First-principles data

clean AlN(10-10), O atom (bonded to C, and to Al of the surface; O-C 1.21 Å, O-surface Al 1.87 Å; one of 2 alike) of intact adsorbed Mo(CO)6, coverage 1.08 × 10¹⁴ cm⁻²; PBEsol ΔSCF on r2SCAN+rVV10 geometries (remark: not checked against measurements; a bond of the surface opens); core-level O 1s binding-energy shift (relative to O bonded to C in gaseous hexacarbonylmolybdenum): -1.74 eV
amorphous In-Zn-O with In:Zn = 2:1, O atom (neighbours Zn at 1.92 Å (which has 4 O), Zn at 2.02 Å (5 O), In at 2.15 Å (5 O), In at 2.23 Å (6 O)), no defects, quench #7; LAK ΔSCF on r2SCAN geometries (remark: not checked against measurements; a learned potential made the glass); core-level O 1s binding-energy shift (relative to its element's mean in the defect-free film): 0.35 eV
SiO2 on the polar faces of Al0.25Ga0.75N, O atom (bonded to 1 Si at 1.60 Å and 1 Ga at 1.81 Å with an angle of 120°; 3.1 Å from the defect's centre; 0.9 Å into the amorphous SiO2 from the interface at the metal face (0001) of Al0.25Ga0.75N) at a Ga dangling bond (backed by three N) (charge 0; spin moment 1 μB; 0.5 Å into the Al0.25Ga0.75N from the interface at the metal face (0001) of Al0.25Ga0.75N) in a stack; HSE06 ΔSCF (remark: atoms' shifts narrowly missed their lab check; one small model of the interface; the mean of any spin-split line); core-level O 1s binding-energy shift (relative to the same atom without the defect): -0.01 eV
zircon-type hafnium(IV) silicate, V(O)–V(O) complex, charge -2, atom: O with 1 Si at 1.58 Å and 1 Hf at 2.01 Å, 4.2 Å from the defect; HSE06 ΔSCF on r2SCAN geometries (remark: such values missed their lab check); core-level O 1s binding-energy shift (relative to the perfect crystal): -1.39 eV
4H-SiC (space group P63mc), N on C's site next to O on C's site, 4H polytype, charge -1, on the C site with 4 Si at 1.89 Å and the C site with 4 Si at 1.88 to 1.90 Å, atom: O with 2 Si at 1.64 to 1.66 Å, part of the defect; PBEsol ΔSCF on r2SCAN geometries (remark: such values missed their lab check); core-level O 1s binding-energy shift (relative to O on C's site at charge +2): -3.47 eV
amorphous In-Ga-Zn-O (In:Ga:Zn = 3:2:1), hydroxyl's O at interstitial H (charge -1; with two electrons trapped on metals); HSE06 ΔSCF on r2SCAN geometries (remark: a learned potential made the glass; without the cell's charged background, about 0.2 eV higher per unit of positive charge; most sites may ionize in a larger cell; some sites aren't minima in HSE06; some sites include a lasting rearrangement of the glass; most sites are probably less stable than at charge +1); core-level O 1s binding-energy shift (relative to its element's mean in the defect-free film, mean over 32 sites): 1.12 eV; core-level O 1s binding-energy shift (relative to its element's mean in the defect-free film, lowest of 32 sites): 0.35 eV; core-level O 1s binding-energy shift (relative to its element's mean in the defect-free film, highest of 32 sites): 2.40 eV; core-level O 1s binding-energy shift (relative to its element's mean in the defect-free film, mean over the 9 sites where it's bonded to 2 In and 1 Ga): 1.27 eV; core-level O 1s binding-energy shift (relative to its element's mean in the defect-free film, mean over the 3 sites where it's bonded to 2 In and 1 Zn): 1.21 eV; core-level O 1s binding-energy shift (relative to its element's mean in the defect-free film, mean over the 3 sites where it's bonded to 3 In): 1.03 eV
HfO₂/SiO₂/Si₀.₇₅Ge₀.₂₅(001) (channel strained to Si), O atom (bonded to 2 Si at 1.65 to 1.66 Å with an angle of 142°; 2.1 Å from the defect's centre; 0.1 Å into the Si0.75Ge0.25 from the Si0.75Ge0.25/SiO2 interface at the channel's upper face) at a Si dangling bond (backed by one Ge, one O and one Si) with added F (charge 0; 0.2 Å into the Si0.75Ge0.25 from the Si0.75Ge0.25/SiO2 interface at the channel's upper face) in a stack; HSE06 ΔSCF (remark: atoms' shifts narrowly missed their lab check; one small model of the interface; the alloy is an ordered stand-in); core-level O 1s binding-energy shift (relative to the same atom without the defect): 0.18 eV
amorphous In-Ga-Zn oxide (In:Ga:Zn = 5:1:3), O atom (neighbours Zn at 1.91 Å (which has 4 O), Zn at 1.93 Å (4 O), In at 2.12 Å (4 O); 2.85 Å from the defect) at an O vacancy holding two H (charge 0; as two H on metals; the missing O was bonded to 2 In, 1 Ga and 1 Zn; nearest metals Zn at 2.1 Å, Ga at 2.1 Å, In at 2.2 Å, In at 2.3 Å and In at 3.4 Å); HSE06 ΔSCF on r2SCAN geometries (remark: not checked against measurements; a learned potential made the glass); core-level O 1s binding-energy shift (relative to its element's mean in the defect-free film): -0.82 eV